When Ni4Ru5Cu (No. 123) is calculated with DFT-r2SCAN, the E_form is 0.23 eV atom⁻¹.
When ordered Mg1.5Zn0.5Cu (No. 65) is calculated with DFT-PBEsol, the E_form is -0.07 eV atom⁻¹.